DFT results

Formula  Symmetry  Case  Functional  Result
cubic TaNbMoCr  F-43m, no. 216  Ag substitutional on Mo (AgMo), 1 in 8  r²SCAN+SOC  density of states within about 0.4 eV of the Fermi level 0.852 states/eV per atom
trigonal TaMoSi2C4  P3m1, no. 156  W substitutional on Mo (WMo), 1 in 4  HSE  density of states within about 0.4 eV of the Fermi level 0.254 states/eV per atom
rhombohedral Ti7TaC4  R3m, no. 160  neutral Ti vacancy (VTi) (site 3 of 3), 24-atom cell  HSEsol  density of states within about 0.4 eV of the Fermi level 0.376 states/eV per atom
hP12-WB2  P63/mmc  Fe substituting for W, 1 in 16  GGA-PBEsol  density of states within about 0.4 eV of the Fermi level 0.293 states/eV per atom; spin polarisation near the Fermi level -1.06 %; net spin moment of the cell 1.35 μB; largest spin moment on one atom 1.205 μB